[r²SCAN] low-density a-InGaZnO4 model with ρ = 5.53 g·cm⁻³, O atom (bonded to 1 In and 2 Zn; 3.46 Å from the defect) at an O vacancy holding one H (charge +1; as H on metal; the missing O was bonded to 1 In and 2 Zn; nearest metals Zn at 1.5 Å, Zn at 1.6 Å, In at 2.5 Å, Ga at 2.9 Å and Zn at 3.4 Å) (remark: not checked against measurements; a learned potential made the glass; without the cell's charged background, about 0.2 eV higher per unit of positive charge; with the core hole its sign may differ): initial-state O 1s core-level shift (CLS) from the mean O binding energy in the defect-free film = -0.22 eV, initial-state O 1s core-level shift (CLS) from the same atom's binding energy in the pristine structure = -0.08 eV